{"formula": "Hf2Zr2S7Se", "sg": "#156", "xc": "r2SCAN+D3(BJ)", "formation energy per atom [eV/atom]": -1.84}